Q: What does LDA give for Co5CuAl4 (#123)?
A: The net magnetization is 0.07 μ_B/atom.

Task: estimate the PBEsol result for Mo6Ni7 (#166) (+1% [1-100] uniaxial strain).
Answer: density of states N(E) averaged over approximately EF ± 0.4 eV 1.189 states/eV per atom, E_strain 0.975 meV/atom and uniaxial stress (+ tensile, − compressive) 2.492 GPa